First-principles data

formula  symmetry  theory  remark  result
I4/mmm MoSi2(110) on R-3m Bi2Te2Se(0001)  -  r2SCAN+rVV10  this method failed a lab check: work of separation  ideal work of separation (W_sep) 1.25 J/m2
tetragonal YSi2(101) on ZrSi2-type HfGe2(001)  -  r2SCAN+rVV10  -  ideal work of separation (W_sep) 2.56 J/m2; minimum interfacial distance 2.54 Å; contact potential V_c -0.697 eV
interface of GaAs with In0.1875Al0.0625Ga0.75As0.8125P0.1875 on a (001) GaAs substrate  -  HSE06+SOC  -  conduction-band offset (In0.1875Al0.0625Ga0.75As0.8125P0.1875 minus GaAs) -0.0315 eV; valence-band offset (GaAs minus In0.1875Al0.0625Ga0.75As0.8125P0.1875) 0.0560 eV; theoretical E_g(GaAs) 1.30 eV; theoretical E_g(In0.1875Al0.0625Ga0.75As0.8125P0.1875) 1.33 eV
TiSi on amorphous ZrO2  -  r2SCAN meta-GGA  a learned potential made the glass; this method failed a lab check: effective work function on HfO₂  Φ_m,eff 3.88 eV
Pm-3m SrMnO3(111) on R-3c Al2O3(01-12)  -  r2SCAN+rVV10 with HSE06 band edges  -  valence-band offset (SrMnO3 minus Al2O3) 1.28 eV; conduction-band offset (SrMnO3 minus Al2O3) -4.96 eV
TaN(10-10) [P-62m]/orthorhombic Ca3VN3(010) stack  -  r2SCAN+rVV10 with HSE06 band edges  this method failed a lab check: a barrier's change between two metals on one substrate  electron barrier height 0.461 eV; hole barrier height 1.45 eV
cubic RuAl(110)/tetragonal BaTiO3(100) stack  -  r2SCAN+rVV10 with HSE06 band edges  this method failed a lab check: a barrier's change between two metals on one substrate  electron barrier height 0.500 eV; hole barrier height 2.78 eV
TiSi2-type RuAl2(001) deposited on tetragonal Sr4P2O(101)  -  r2SCAN+rVV10 with HSE06 band edges  -  valence-band offset (RuAl2 minus Sr4P2O) 1.63 eV; conduction-band offset (RuAl2 minus Sr4P2O) 0.320 eV
cubic C(100) deposited on ferroelectric orthorhombic ZrO2(110), lattice match 3  -  r2SCAN+rVV10 with HSE06 band edges  -  valence-band offset (C minus ZrO2) 2.83 eV; conduction-band offset (C minus ZrO2) 2.63 eV
fcc Pt(111) on HfO2(011) [Pbca]  -  r2SCAN+rVV10  this method failed a lab check: work of separation  ideal work of separation (W_sep) 1.58 J/m2
orthorhombic RuAs2(101) on cubic KCl(100)  -  r2SCAN+rVV10  -  ideal work of separation (W_sep) 0.309 J/m2; minimum interfacial distance 3.19 Å; interface dipole (ID) 0.979 eV
Fm-3m Al(111) on Cmcm InI(010)  -  r2SCAN+rVV10  this method failed a lab check: work of separation  ideal work of separation (W_sep) 0.511 J/m2
W(110) on ZrO2-ended BaZrO3(001)  -  r2SCAN+rVV10 with HSE06 band edges  -  electron barrier height 1.02 eV
Cu(111) on polar orthorhombic hafnia-type ZrO2(110)  -  r2SCAN+rVV10  -  equilibrium interface separation d_eq 2.09 Å
cubic TbHg(110)/cubic BaF2(111) stack, lattice match 2  -  r2SCAN+rVV10 with HSE06 band edges  this method failed a lab check: a barrier's change between two metals on one substrate; 4f levels left out  electron barrier height 2.06 eV; hole barrier height 6.78 eV
Cd(0001) on ZnF2(100)  -  r2SCAN+rVV10  this method failed a lab check: a work of adhesion's change between two substrates  separation work 0.350 J/m2; adhesion work (no more than twice the surface energy of the metal) 0.347 J/m2; equilibrium wetting angle θ_eq 104 °
cubic TiN(100)/orthorhombic BaZnF4(010) stack  -  r2SCAN+rVV10 with HSE06 band edges  this method failed a lab check: a barrier's change between two metals on one substrate  electron barrier height 0.364 eV; hole barrier height 6.80 eV
F-43m ZnS(110) on P-43m Cu3TaS4(110)  -  r2SCAN+rVV10  -  ideal work of separation (W_sep) 0.803 J/m2; minimum interfacial distance 2.19 Å; interface dipole (ID) 0.285 eV
tetragonal La5CaSe8  I-4, #82  r2SCAN meta-GGA  -  heat of formation -2.31 eV/atom
P2/c GdTaO4(001) on P63/mmc WSe2(0001)  -  r2SCAN+rVV10  -  ideal work of separation (W_sep) 0.345 J/m2; minimum interfacial distance 3.07 Å; interface dipole (ID) 0.113 eV
Mg(OH)2 on SiH  -  r2SCAN+rVV10 with HSE06 band edges  -  conduction-band offset (Mg(OH)2 minus SiH) 1.75 eV
interface of CdSe0.8125S0.1875 with InSb0.125P0.875 on a (110) GaSb substrate  -  HSE06+SOC  this method failed a lab check: barrier for electrons  conduction-band offset (InSb0.125P0.875 minus CdSe0.8125S0.1875) -0.0495 eV
tetragonal MgF2(100) deposited on cubic AlAs(100)  -  r2SCAN+rVV10 with HSE06 band edges  -  valence-band offset (MgF2 minus AlAs) -6.42 eV; conduction-band offset (MgF2 minus AlAs) 1.23 eV
monoclinic SrNb2O6(010) deposited on cubic GaAs(110)  -  r2SCAN+rVV10 with HSE06 band edges  -  valence-band offset (SrNb2O6 minus GaAs) -3.58 eV; conduction-band offset (SrNb2O6 minus GaAs) -0.377 eV
F-43m InP(110) on I-42d SiO2(100)  -  r2SCAN+rVV10 with HSE06 band edges  -  valence-band offset (InP minus SiO2) 3.95 eV; conduction-band offset (InP minus SiO2) -2.49 eV
rock-salt ThSe(100) on trigonal SnS2(0001)  -  r2SCAN+rVV10  this method failed a lab check: work of separation  ideal work of separation (W_sep) 1.96 J/m2
hexagonal Mg(10-10) on cubic GaSb(110)  -  r2SCAN+rVV10  this method failed a lab check: work of separation  ideal work of separation (W_sep) 0.997 J/m2
VSe2/1L-SnS2 contact  -  r2SCAN+rVV10  -  work per unit area to rigidly separate the interface 0.243 J/m2; interfacial separation d_int 3.41 Å; WF of the contact 5.23 eV; vacuum level shift on adding the 2D layer 0.0588 eV
hexagonal MoSe2(0001) deposited on γ-Bi2MoO6(100)  -  r2SCAN+rVV10 with HSE06 band edges  -  valence-band offset (MoSe2 minus Bi2MoO6) 2.31 eV; conduction-band offset (MoSe2 minus Bi2MoO6) 0.662 eV
cubic PbSe(100) on cubic Ge(100)  -  r2SCAN+rVV10  -  ideal work of separation (W_sep) 0.742 J/m2; minimum interfacial distance 2.45 Å; interface dipole (ID) -0.265 eV
Ag(111) on BaWO4(001)  -  r2SCAN+rVV10 with HSE06 band edges  -  electron barrier height 2.13 eV
tetragonal Ru2PrSi2 (001) surface  I4/mmm, #139  r2SCAN meta-GGA  -  work function 2.08 eV